Computed values

[r²SCAN+rVV10] MnSb2F12 (space group P-1): net magnetization = 0.00 μ_B/atom
[r²SCAN+rVV10] KPtO2 (space group P2/m): net magnetization = 0.00 μ_B/atom
[r2SCAN] GaZnPt (space group P4/nmm): net magnetization = 0.00 μ_B/atom
[r2SCAN] rocksaline WMgN2: net magnetization = 0.00 μ_B/atom
[r2SCAN] Tl3Ge2F11 (space group Immm): net magnetization = 0.00 μ_B/atom
[PBE] VP2O7 (space group P21): net magnetization = 0.10 μ_B/atom
[r2SCAN] Fe6NiRh (space group P4/mmm): net magnetization = 2.37 μ_B/atom
[HSE06] ZrCaSi2O7 (space group C2): net magnetization = 0.00 μ_B/atom